Computed values

Task: estimate the LDA result for Al4 Co1 Mn1 Ni4 (space group No. 99) ((001) plane strained biaxially by +2%).
Answer: net magnetic moment 0.43 μB per atom

Q: What does r2SCAN give for In3 N4 Sc1 (space group No. 156)?
A: The mean electron effective mass is 0.14 electron masses.

Q: What does optB88-vdW give for Co3 Mn3 N2 Ni2 (space group No. 99)?
A: The density of states within about 0.2 eV of the Fermi level is 1.180 states/eV per atom, the spin polarisation near the Fermi level is -29.47 % and the largest spin moment on one atom is 2.491 μB.

Q: What does r2SCAN give for Ge1 Hg2 Se4 (space group No. 39)?
A: The density of states within about 0.4 eV of the Fermi level is 0.072 states/eV per atom.

Q: What does r2SCAN give for ZrHf3N4 (space group C2/m)?
A: The density of states within about 0.2 eV of the Fermi level is 0.303 states/eV per atom.

Q: What does PBEsol give for Hf3 S8 Zr1 (space group No. 111) (remark: without LO-TO splitting)?
A: The highest zone-center phonon frequency is 386 cm⁻¹.

Task: estimate the PBE result for a sheet of TaSnS2Se2 (+0.8% biaxial strain in its plane) (remark: doubtful).
Answer: work function 5.36 eV

Task: estimate the PBEsol result for Fe1 N2 W1 (space group No. 187).
Answer: volume 9.3 Å³ per atom